## Bi5 La3 Mg1 (P6₃/mcm, no. 193), Cd-for-Bi substitution (8-fold site), 1 in 20
r2SCAN results
density of electronic states g(E) within roughly 0.4 eV on either side of the Fermi level: 0.529 states/eV per atom